GdFeO3 (Pnma) | PBE+U | spin moment at the Gd site: 6.79 μ_B | spin moment at the Fe site: 3.83 μ_B